RhFeTi6 (space group I4/mmm) by DFT-r2SCAN => nearest neighbours (Ti–Fe) 2.63 Å, nearest neighbours (Ti–Rh) 2.63 Å, nearest neighbours (Ti–Ti) 2.81 Å
GaNaBr2 (space group P4/mmm) by r2SCAN+rVV10 => nearest neighbours (Ga–Br) 3.03 Å, nearest neighbours (Na–Br) 3.03 Å
HgCuH2F8 (space group P-1) by r2SCAN+rVV10 => nearest neighbours (H–F) 0.96 Å, nearest neighbours (Cu–F) 1.75 Å, nearest neighbours (Hg–F) 2.09 Å
AgIrK2H6 (space group P-3m1) by DFT-r2SCAN => nearest neighbours (Ir–H) 1.68 Å, nearest neighbours (Ag–H) 2.24 Å, nearest neighbours (K–H) 2.81 Å